Simulation summary

1. monoclinic Ba2LuScAu2Te6 (space group No. 12): DFT-PBEsol lattice constant a 14.65 Å, lattice constant b 4.354 Å, lattice constant c 11.11 Å, density 7.751 g/cm³, mean distance to the nearest neighbour 2.897 Å, β of the conventional cell 90.80 °
2. orthorhombic Pb2Cd2S3Se (space group No. 25): DFT-r2SCAN hole mass (harmonic mean over directions) 0.782 m_e, median energy of the optical transitions 4.817 eV
3. rhombohedral Hf2Al2C (space group No. 166): DFT-PBEsol volume 17.4 Å³ per atom
4. triclinic C12H36Cl12O6S6Tc3 (space group No. 2), under 3 GPa: DFT (LDA) (remark: doubtful) mean electron effective mass 4.06 electron masses
5. tetragonal CaCu2Sn2 (space group No. 139): DFT-r2SCAN density of states within about 0.2 eV of the Fermi level 0.320 states/eV per atom, energy relative to the C2/m structure 40.67 meV/atom
6. trigonal Pt2In3 (space group No. 164), -3% [0001] uniaxial strain: PET-OMAD-S (machine-learned potential) energy relative to the unstrained cell 9.865 meV/atom, uniaxial stress, positive in tension -5.680 GPa
7. monoclinic Zn4TeSSe2 (space group No. 8), +2.4% [010] uniaxial strain: PET-OMat-S (machine-learned potential) energy relative to the unstrained cell 2.931 meV/atom, uniaxial stress, positive in tension 1.620 GPa
8. cubic Rb2CuTlF6 (space group No. 225): vdW-DF2 net magnetic moment 0.00 μB per atom
9. monoclinic Ca4PtAg (space group No. 15), under biaxial strain of +2.4% in the (001) plane: DFT-PBEsol density of states within about 0.4 eV of the Fermi level 0.655 states/eV per atom, energy relative to the unstrained cell 5.389 meV/atom, mean in-plane stress, positive in tension 1.343 GPa
10. trigonal Ta2MoS4Se2 (space group No. 156): BEEF-vdW density of states within about 0.2 eV of the Fermi level 0.631 states/eV per atom
11. trigonal In3GaN3Sb (space group No. 156), +1.5% [0001] uniaxial strain: N12 density of states within about 0.2 eV of the Fermi level 0.201 states/eV per atom
12. Cd7HgSeTe7 (space group R3m): DFT-r2SCAN mean electron effective mass 0.07 electron masses
13. hexagonal TiAuGa (space group No. 187): PET-MAD-S 1.6 (machine-learned potential) (remark: doubtful: it relaxed to a cell whose proportions differ from the given one's by over 8%) shear modulus (Hill average) 49.35 GPa, Young's modulus (Hill average) 131.3 GPa, elastic constant C11 226.3 GPa, elastic constant C12 133.9 GPa, elastic constant C13 95.24 GPa, elastic constant C33 132.2 GPa
14. monoclinic RbIr3O6 (space group No. 12): DFT-PBEsol density of states within about 0.2 eV of the Fermi level 0.755 states/eV per atom
15. trigonal HfSn2PtS8 (space group No. 156), under biaxial strain of +2.4% in the (0001) plane: evGW0@PBEsol theoretical smallest direct gap 2.118 eV, median energy of the optical transitions 5.266 eV
16. rhombohedral Sn7Pb2Si5 (space group No. 160): PET-OMAD-S (machine-learned potential) volume 29.7 Å³ per atom
17. rhombohedral Fe3Co2Al3 (space group No. 160), under 12 GPa: DFT-r2SCAN (remark: doubtful) net magnetic moment 0.48 μB per atom
18. rhombohedral HgSnSTe (space group No. 160): TM density of states within about 0.2 eV of the Fermi level 0.261 states/eV per atom
19. Co4Ga3Al (space group R-3m), at 3 GPa: DFT-r2SCAN density of states within about 0.2 eV of the Fermi level 0.554 states/eV per atom
20. orthorhombic NiAl2Cu3 (space group No. 47): PBEsol+DMFT largest lasting moment of a d shell in the paramagnet 0.013 μB, largest instantaneous moment of a d shell 0.922 μB, mass enhancement of the quasiparticles 1.046
21. monoclinic YSc2AlN4 (space group No. 12), under biaxial strain of +2% in the (010) plane: DFT-r2SCAN longest distance from Sc to its first shell of neighbours 2.426 Å, strain normal to the (010) plane -0.890 %
22. trigonal Mn2NiO8 (space group No. 147), spiral magnetic structure, 120° turn angle: rev-vdW-DF2 largest spin moment on one atom 1.094 μB, energy relative to the parallel start -4.234 meV per Ni atom
23. orthorhombic CdHg2Zn3Se6 (space group No. 25): GW (G0W0@r2SCAN) onset of strong absorption (10 per μm) 2.553 eV, reflectance at 589 nm 22.83 %, refractive index at 589 nm 2.797, extinction coefficient at 589 nm 0.284, refractive index at 193 nm 2.186, extinction coefficient at 193 nm 2.112
24. tetragonal LaIr2GaSi (space group No. 107): AM05 volume 17.8 Å³ per atom